Simulation summary

GaN(10$\bar{1}$0) with 1 ML of NH$_{2}$ on Ga and 1 ML of H on N (1 ML = one per top-layer atom of that element), surface N atom (bonded to 4 Ga; 2.7 Å below the surface's top heavy atom; one of 6 alike); r2SCAN+rVV10; shortest bond length N-Ga 1.93 Å; longest bond length N-Ga 1.95 Å